| formula | symmetry | functional | TCW [K] |
|---|---|---|---|
| SnFeNa2F6 | P1 | r2SCAN+U | 0.10 |
| ZrSc2Cs3Te6 | C2/m | r²SCAN | 10 |